Calculated properties

Task: estimate the PBEsol+DMFT result for a neutral Si vacancy in Tl2MnSiSe4 (I-42m) (32-atom cell) (remark: not the ground state).
Answer: largest screened d-shell local moment in the paramagnetic phase 4.734 μB and largest equal-time local magnetic moment of any d shell 4.764 μB

Task: estimate the PBEsol+DMFT result for the (11-20) surface plane of NaRhS₂ (P-3m1) (3.6 Å film).
Answer: largest screened d-shell local moment in the paramagnetic phase 0.189 μB, largest equal-time local magnetic moment of any d shell 1.312 μB and quasiparticle mass enhancement 1/Z 1.129

Q: What does PBEsol+DMFT give for Au_Ag (next to 6 Ag and 6 Co) in Co₅Ag₂Cu (P3m1) (25% Au)?
A: The largest screened d-shell local moment in the paramagnetic phase is 1.442 μB and the largest equal-time local magnetic moment of any d shell is 1.812 μB.

Q: What does PBEsol+DMFT give for the (100) surface plane of CaMnOS (Cmc2₁) (3.7 Å film) (remark: not the ground state)?
A: The largest screened d-shell local moment in the paramagnetic phase is 4.783 μB and the largest equal-time local magnetic moment of any d shell is 4.805 μB.

Q: What does PBEsol+DMFT give for Mn₂Fe₄CoNi₄Pd (Pmm2)?
A: The largest screened d-shell local moment in the paramagnetic phase is 3.364 μB and the largest equal-time local magnetic moment of any d shell is 3.558 μB.

Q: What does PBEsol+DMFT give for the (11-20) surface plane of Ta₃VN₄ (P-6m2) (5.8 Å film)?
A: The largest screened d-shell local moment in the paramagnetic phase is 0.881 μB, the largest equal-time local magnetic moment of any d shell is 1.906 μB and the quasiparticle mass enhancement 1/Z is 1.365.

Task: estimate the PBEsol+DMFT result for Nb3CoC4 (Pm-3m).
Answer: largest screened d-shell local moment in the paramagnetic phase 0.419 μB, largest equal-time local magnetic moment of any d shell 1.634 μB and quasiparticle mass enhancement 1/Z 1.324

Task: estimate the PBEsol+DMFT result for TbCoC (P42/mmc).
Answer: largest screened d-shell local moment in the paramagnetic phase 0.575 μB and largest equal-time local magnetic moment of any d shell 1.521 μB

Task: estimate the PBEsol+DMFT result for Va_Pt (q = 0) (next to 5 Ni and 7 Pt) in Pt₇Ni₅ (P2/m) (24-atom cell).
Answer: largest screened d-shell local moment in the paramagnetic phase 0.432 μB and largest equal-time local magnetic moment of any d shell 1.073 μB

Task: estimate the PBEsol+DMFT result for Ni substituting for Si (site 2 of 3) in orthorhombic BaSi2 (Pnma) (1 in 16).
Answer: largest screened d-shell local moment in the paramagnetic phase 0.011 μB and largest equal-time local magnetic moment of any d shell 0.614 μB

Q: What does PBEsol+DMFT give for the (10-10) surface plane of MnPdS₂ (R-3m) (5.4 Å film)?
A: The largest screened d-shell local moment in the paramagnetic phase is 2.848 μB and the largest equal-time local magnetic moment of any d shell is 3.187 μB.

Q: What does PBEsol+DMFT give for a neutral Au vacancy in Co2AuS4 (I41/amd) (28-atom cell)?
A: The largest screened d-shell local moment in the paramagnetic phase is 0.093 μB and the largest equal-time local magnetic moment of any d shell is 1.336 μB.

Task: estimate the PBEsol+DMFT result for the (110) surface of MnFe4PtNi4 (P4mm) (3.6 Å film).
Answer: largest screened d-shell local moment in the paramagnetic phase 3.967 μB and largest equal-time local magnetic moment of any d shell 4.051 μB

Task: estimate the PBEsol+DMFT result for Sc₂ZrPd (P4/mmm).
Answer: largest screened d-shell local moment in the paramagnetic phase 0.000 μB, largest equal-time local magnetic moment of any d shell 0.741 μB and quasiparticle mass enhancement 1/Z 1.001

Task: estimate the PBEsol+DMFT result for Ni_Co (site 1 of 3) in Co₆Pd (R-3m) (16.7% Ni).
Answer: largest screened d-shell local moment in the paramagnetic phase 1.281 μB and largest equal-time local magnetic moment of any d shell 1.775 μB

Q: What does PBEsol+DMFT give for Na₄NiTeO₆ (P-1)?
A: The largest screened d-shell local moment in the paramagnetic phase is 1.883 μB and the largest equal-time local magnetic moment of any d shell is 1.916 μB.

Task: estimate the PBEsol+DMFT result for a (001)-oriented slab of Cr₂TeO₆ (about 9 Å thick).
Answer: largest screened d-shell local moment in the paramagnetic phase 2.933 μB and largest equal-time local magnetic moment of any d shell 3.079 μB

Q: What does PBEsol+DMFT give for the (001) surface plane of RhIn₄ (P4/mmm) (12.0 Å film)?
A: The largest screened d-shell local moment in the paramagnetic phase is 0.054 μB, the largest equal-time local magnetic moment of any d shell is 1.121 μB and the quasiparticle mass enhancement 1/Z is 1.039.

Q: What does PBEsol+DMFT give for LaRu (P6₃/mmc)?
A: The largest screened d-shell local moment in the paramagnetic phase is 0.080 μB, the largest equal-time local magnetic moment of any d shell is 1.498 μB and the quasiparticle mass enhancement 1/Z is 1.109.

Q: What does PBEsol+DMFT give for Zr_Ta in ordered Ta₀.₅Nb₀.₅W₀.₅Mo₀.₅ (Cmm2) (1 in 9)?
A: The largest screened d-shell local moment in the paramagnetic phase is 0.086 μB and the largest equal-time local magnetic moment of any d shell is 1.757 μB.

Q: What does PBEsol+DMFT give for Si_Al (13-fold site) in φ-Mn₃Al₁₀ (1 in 20)?
A: The largest screened d-shell local moment in the paramagnetic phase is 1.005 μB and the largest equal-time local magnetic moment of any d shell is 2.146 μB.

Task: estimate the PBEsol+DMFT result for Sc4Pd3Zn (P4/mmm).
Answer: largest screened d-shell local moment in the paramagnetic phase 0.015 μB and largest equal-time local magnetic moment of any d shell 0.739 μB

Task: estimate the PBEsol+DMFT result for RhCoNi₂Ag₂ (P1).
Answer: largest screened d-shell local moment in the paramagnetic phase 1.537 μB, largest equal-time local magnetic moment of any d shell 1.852 μB and quasiparticle mass enhancement 1/Z 3.812

Q: What does PBEsol+DMFT give for TaNbV2N4 (P-6m2)?
A: The largest screened d-shell local moment in the paramagnetic phase is 0.127 μB and the largest equal-time local magnetic moment of any d shell is 1.697 μB.

Q: What does PBEsol+DMFT give for MnRh₅Se₈ (I-4m2)?
A: The largest screened d-shell local moment in the paramagnetic phase is 3.781 μB and the largest equal-time local magnetic moment of any d shell is 3.922 μB.

Q: What does PBEsol+DMFT give for a neutral B vacancy in Y3Fe2B2N3 (I4/mmm) (50-atom cell)?
A: The largest screened d-shell local moment in the paramagnetic phase is 1.731 μB and the largest equal-time local magnetic moment of any d shell is 2.327 μB.

Q: What does PBEsol+DMFT give for Pd substituting for Ge in Ge2As2Te5 (P-3m1) (1 in 8)?
A: The largest screened d-shell local moment in the paramagnetic phase is 0.034 μB and the largest equal-time local magnetic moment of any d shell is 0.556 μB.

Q: What does PBEsol+DMFT give for L10 CoPt (P4/mmm)?
A: The largest screened d-shell local moment in the paramagnetic phase is 1.232 μB, the largest equal-time local magnetic moment of any d shell is 1.783 μB and the quasiparticle mass enhancement 1/Z is 2.757.

Task: estimate the PBEsol+DMFT result for Va_Mo (q = 0) (next to 6 S) in ordered MoVS₂.₅Te₁.₅ (P3m1) (36-atom cell).
Answer: largest screened d-shell local moment in the paramagnetic phase 0.633 μB and largest equal-time local magnetic moment of any d shell 1.913 μB

Task: estimate the PBEsol+DMFT result for LaRhAsO (P4/nmm).
Answer: largest screened d-shell local moment in the paramagnetic phase 0.138 μB and largest equal-time local magnetic moment of any d shell 1.206 μB

Task: estimate the PBEsol+DMFT result for the (11-20) surface plane of TlCdCrCl₆ (P312) (6.5 Å film).
Answer: largest screened d-shell local moment in the paramagnetic phase 3.007 μB and largest equal-time local magnetic moment of any d shell 3.163 μB

Q: What does PBEsol+DMFT give for K_Cs in Cs₂CoS₂F (P-3m1) (1 in 8)?
A: The largest screened d-shell local moment in the paramagnetic phase is 0.000 μB and the largest equal-time local magnetic moment of any d shell is 1.320 μB.